Computed values

We ran r2SCAN on HSE06 geometries on the Au interstitial in 4H-silicon carbide (4H polytype, charge 0, spin 1/2, about C1 symmetry, nucleus: Si with 4 C at 1.85 to 1.91 Å and 1 Si at 2.45 Å, 2.45 Å from the atom with the most spin) (remark: this charge is never the stable one; the isotropic part lacks core polarization) and found that its isotropic ²⁹Si hyperfine parameter A$_{iso}$ is -20.4 MHz and its ²⁹Si dipolar hyperfine coupling T (A∥ = a$_{iso}$ + 2T) is 0.02 MHz.
When Sn on a lattice site neighboring Au on a lattice site in Si (silicon) (charge 0, spin 1/2, about Cs symmetry, nucleus: Si with 4 Si at 2.32 to 2.36 Å, 4.7 Å from the atom with the most spin, mean of 2 alike) is calculated with DFT-HSE06 (remark: the isotropic part lacks core polarization), the isotropic ²⁹Si hyperfine parameter A$_{iso}$ is -14.0 MHz and the ²⁹Si dipolar hyperfine coupling T (A∥ = a$_{iso}$ + 2T) is -2.80 MHz.